- HfPtSi [Pnma, No. 62], (010) slab, 5.8 Å slab: DFT-PBEsol work function 4.6 eV
- InBi [P4/nmm, No. 129], (100) slab, 12.2 Å slab: RPBE work function 3.6 eV